At the DFT (PBEsol) level, In2Ga2NAs3 (space group Pm) shows a mean distance d_avg of the 4 nearest atoms from the N site of 2.179 angstrom.
At the DFT (PBEsol) level, In3Ga3N4Sb2 (space group Cm) shows a mean distance d_avg of the 4 nearest atoms from the N site of 2.089 angstrom.
According to DFT (PBE), Ga4N3As (space group Cm, #8) has a mean distance d_avg of the 4 nearest atoms from the N site of 2.048 angstrom.
According to r2SCAN meta-GGA, In5N2As3 (space group C2, #5) has a mean distance d_avg of the 4 nearest atoms from the N site of 2.210 angstrom.
At the r2SCAN meta-GGA level, InGa2Al3N6 (space group Pm, #6) shows a mean distance d_avg of the 4 nearest atoms from the N site of 1.959 angstrom.
According to DFT (PBEsol), GaAl3NSb3 (space group Cm, #8) has a mean distance d_avg of the 4 nearest atoms from the N site of 2.054 angstrom.